Calculated properties

Ba2MgCl4I2 (No. 139)
functional: GGA-PBEsol
V/N: 36.1 Å3/atom

InAlPAs (P3m1), +1% biaxial strain in the (0001) plane
functional: GFN1-xTB (tight binding)
V/N: 24.1 Å3/atom

ZrTaNb2N4 (P-6m2), +3% uniaxial strain along [0001]
functional: PET-MAD-S 1.6 (machine-learned potential)
V/N: 11.2 Å3/atom

Hf3ZrS8 (No. 115)
functional: SevenNet-0 (machine-learned potential)
V/N: 20.5 Å3/atom

Cd2ZnSe3 (No. 139)
functional: GGA-PBE
V/N: 22.4 Å3/atom

kesterite MgCu2SnS4, uniaxial strain ε = +1.5% along [001]
functional: GGA-PBEsol
V/N: 20.4 Å3/atom

SnWO5 (No. 107)
functional: BLYP
V/N: 19.9 Å3/atom

Ti2V2Si3Ge (No. 6), uniaxial strain ε = +1% along [010]
functional: PET-OMat-S (machine-learned potential)
V/N: 14.4 Å3/atom